Computed values

HSE predicts that intermetallic UV2 [P6/mmm] has a density of states within about 0.2 eV of the Fermi energy of 1.034 states/eV per atom and a mean Fermi velocity ⟨vF⟩ of 3.684 10⁵ m/s. GGA-PBEsol gives intermetallic CrPt6Cu [Fm-3m] (under 4 GPa) a volume per atom of 14.0 A^3/atom. MS-B86bl gives the platinum tantalum telluride PtTa2Te6 [C2/m] a density of states within about 0.2 eV of the Fermi energy of 0.503 states/eV per atom. GGA-PBEsol predicts that intermetallic InFeIr2 [P4/mmm] (ordering with P4/mmm symmetry, 33% of pairs unlike) has a volume per atom of 14.7 A^3/atom.